an isolated pair of neutral Sc and Ta atoms (lowest electronic state found, relative to the separate atoms) was studied in scalar-relativistic PBE0 (remark: not checked against measurements; lacks spin-orbit coupling, which matters here), where its E_int at R = 1.6 Å equals 5.624 eV, its E_int at R = 1.8 Å equals 0.548 eV, its E_int at R = 2 Å equals -1.177 eV and its E_int at R = 2.2 Å equals -1.502 eV.
the isolated neutral He–Na diatomic system (lowest potential curve found, separated-atom asymptote set to zero) was studied in scalar-relativistic MP2 (remark: not checked against measurements), where its E_int at R = 0.25 Å equals 360.1 eV, its E_int at R = 0.3 Å equals 243.3 eV, its E_int at R = 0.35 Å equals 173.5 eV, its E_int at R = 0.4 Å equals 130.0 eV, its E_int at R = 0.45 Å equals 101.9 eV and its E_int at R = 0.5 Å equals 82.58 eV.